At the DFT (r2SCAN) level, Ge on Y's site next to interstitial H in cubic Y2O3 [Ia-3] (charge +2, on the Y site with 6 O at 2.25 to 2.33 Å) shows a Bader charge of one Y atom 4.6 Å from the defect center of 2.22 e, a Bader charge of one Y atom 4.7 Å from the defect center of 2.21 e and a Bader charge of one Y atom 4.8 Å from the defect center of 2.20 e.